Ag2SnSTe2 in P3m1, no. 156
functional: DFT-HSE06
calculated bandgap energy: 0.00 eV

Ge4C in R3m, no. 160
functional: MACE-MPA-0 (machine-learned potential)
ΔHf: 0.43 eV per atom